DFT results

Compound; Symmetry; Case; Method; Result
Na4SrSeI4; I-4; -; hybrid DFT (HSE06); computed band gap 4.1 eV
CrRhTeO6; P-421m; -; r2SCAN+U; enthalpy of formation -1.5 eV atom⁻¹
potassium cobalt fluoride K3Co4F13; I4/mmm; -; DFT (r2SCAN); "D_calc 3.94 g/cm^3; decomposition energy (negative if stable) 46 meV atom⁻¹; E_coh 4.12 eV atom⁻¹"
potassium thallium tantalum telluride K2TlTaTe4; I-42m; temperature: 300, carriers: holes, doping: 19; r2SCAN's bands with HSE06's correction to the gap (with spin-orbit coupling); computed E_g^SOC 1.84 eV
Cs2Ba3I8; C2; -; r2SCAN+rVV10; V/N 50 Å^3/atom
manganese hafnium oxide Mn2Hf3O8; C2/m; -; DFT-PBE; enthalpy of formation -2.7 eV atom⁻¹
BeP2O6; I-42m; -; DFT (r2SCAN); enthalpy of formation -2.5 eV atom⁻¹
aluminum molybdenum oxide Al3MoO6; R32; -; r2SCAN+U; net spin moment 0.0 μ_B/atom
Gd4Ag15ZnIn4 intermetallic; R3m; -; DFT (r2SCAN); V/N 20 Å^3/atom
KLaSiS4; P2_1/m; -; DFT (r2SCAN); enthalpy of formation -1.7 eV atom⁻¹
SrRuPO5; C2/c; -; a learned potential, which relaxed it where DFT didn't; "relaxed volume (MLIP only) 12.01 Å^3/atom; MLFF formation energy at the MLFF-optimized geometry -2.339 eV atom⁻¹; MLIP hull distance at the MLIP-optimized geometry 137 meV atom⁻¹"
CdFe2SiN4; Pmn2_1; -; DFT (r2SCAN); "max. AM spin splitting 0.16 eV; avg. altermagnetic splitting ΔE_avg 0.029 eV; energy of the lowest non-altermagnetic order relative to the lowest altermagnetic order 8.8 meV per magnetic atom"
corundum-type Lu2S3; -; -; r2SCANh; net spin moment 0.0 μ_B/atom
manganese gold telluride MnAuTe2; I-42d; -; DFT (r2SCAN); computed band gap 0.0 eV
3R-ZrCl2; R3m; -; r2SCAN+rVV10; "E_exf 16.4 meV/Å^2; monolayer ionization potential 4.20 eV; total magnetic moment per area of an isolated single layer 0 μB per nm²; computed difference between the minimum direct gap and the fundamental band gap of the freestanding monolayer 0.60 eV; computed ΔE_g (free-standing 1L − bulk) 0.17 eV"
Sr2FeO4; P4/nmm; -; r2SCAN+U+rVV10; enthalpy of formation -2.4 eV atom⁻¹